Simulation summary

With PET-OMAD-S (machine-learned potential), we obtain for a bismuth-for-tellurium substitution (site 4 of 4) in NbMo2ReTe8 (Pmm2, orthorhombic) (1 in 32) (remark: doubtful: it includes the strain energy of another functional's geometry) a substitution energy of 1.0 eV.
With vdW-DF-cx, we obtain for a gallium-for-gold substitution in Ba2AuZn3 (Fmmm, orthorhombic) (1 in 4) (remark: doubtful) a substitution energy of 0.5 eV.
With r2SCAN meta-GGA, we obtain for Nb substituting for Hf (6-fold site) in Hf2Rh (Fd-3m) (1 in 16) a substitution energy of 0.7 eV.
With PET-OMat-S (machine-learned potential), we obtain for a lithium-for-zinc substitution in Sr4Zn (I4/mmm, tetragonal) (1 in 5) a substitution energy of 0.6 eV.
With r²SCAN+rVV10, we obtain for Pb substituting for In in InSnSb (P3m1) (1 in 9) (remark: doubtful: it includes the strain energy of another functional's geometry) a substitution energy of 0.3 eV.
With GGA-PBEsol, we obtain for a lead-for-bismuth substitution (site 2 of 4) in La4Ni3Bi8 (P-4m2, tetragonal) (1 in 16) a substitution energy of 0.5 eV.
With MACE-MPA-0 (machine-learned potential), we obtain for a niobium-for-vanadium substitution (14-fold site) in V8W (I4/mmm, tetragonal) (1 in 24) a substitution energy of 0.3 eV.
Calculations on a palladium-for-platinum substitution in Hf5Co2Pt (Fmmm, orthorhombic) (1 in 4) with HSE06 hybrid DFT yield a substitution energy of 1.3 eV.
With vdW-DF-cx, we obtain for a vanadium-for-chromium substitution in cubic Laves phase NbCr2 (1 in 16) (remark: doubtful: it includes the strain energy of another functional's geometry) a substitution energy of -0.2 eV.
With HSE06 hybrid DFT, we obtain for a germanium-for-indium substitution in MgTiPdIn (P4mm, tetragonal) (1 in 8) a substitution energy of 0.0 eV.
Calculations on a bromine-for-sulfur substitution (site 1 of 3) in Ti4PdS8 (C2/m, monoclinic) (1 in 16) with r²SCAN+SOC (remark: doubtful: it includes the strain energy of another functional's geometry) yield a substitution energy of 0.1 eV.
With DFT-LDA, we obtain for a tin-for-gallium substitution in TaNiGa (P31m, trigonal) (1 in 9) (remark: doubtful: it includes the strain energy of another functional's geometry) a substitution energy of 1.0 eV.
With BLYP, we obtain for a cobalt-for-manganese substitution in MnPd5S (P4/mmm, tetragonal) (1 in 4) (remark: doubtful: it includes the strain energy of another functional's geometry) a substitution energy of 1.3 eV.
Calculations on Cu substituting for Mg in MgTaPd6 (P4/mmm) (1 in 4) with GGA-PBEsol yield a substitution energy of 1.9 eV.
Calculations on a niobium-for-titanium substitution in Ti2W (P-3m1, trigonal) (1 in 36) with TM (remark: doubtful: it includes the strain energy of another functional's geometry) yield a substitution energy of -0.1 eV.
With r2SCAN meta-GGA, we obtain for Ge substituting for Cd in zinc-blende CdTe (F-43m) (1 in 16) a substitution energy of 1.8 eV.